First-principles data

At the GGA-PBEsol level, AgAlGeO<sub>4</sub> (space group I-4) shows a min. optical phonon freq. at Γ (imag. as negative) of 64.67 cm-1, an ε<sub>∞</sub> (isotropic average) of 3.383, a mean long-wavelength refractive index of 1.839 and an optical birefringence (extraordinary minus ordinary) of -0.001.
According to r²SCAN, Ge<sub>7</sub>Si<sub>3</sub> (space group R3m) (biaxially strained by +0.8% in the (11-20) plane) has a min. optical phonon freq. at Γ (imag. as negative) of 55.02 cm-1.
At the MACE-MPA-0 (machine-learned potential) level, LiLu<sub>2</sub>O<sub>3</sub>H (space group Immm) shows a min. optical phonon freq. at Γ (imag. as negative) of 55.83 cm-1.
According to MACE-MPA-0+D3(BJ) (machine-learned potential), La<sub>2</sub>ScSbTe<sub>6</sub> (space group Cm) has a min. optical phonon freq. at Γ (imag. as negative) of 38.50 cm-1.